crystal, symmetry, functional, density [g/cm³], energy above competing phases [meV/atom]
Ca3FeSnO6, R-3c, r2SCAN+U, 4.60, 97